[DFT (r2SCAN)] Mo2AlB2 [P4/mbm]: ΔHf = -0.51 eV per atom